According to DFT-r2SCAN, cleavage through a sheet of interstitial H in the (111) plane of C (Fd-3m) (36.48 H per nm² or 2 per primitive cell of the plane, neutral cell, cut between atomic planes 1.54 Å apart) (remark: not checked against measurements; the guests by themselves already part the crystal) has a change in unrelaxed cleavage energy per H atom with respect to the pristine crystal of -1.95 eV, a critical cleavage stress σc for rigid separation of 0.50 GPa and a relative change in cohesive strength (peak traction) vs. the pure crystal of -99.5 %.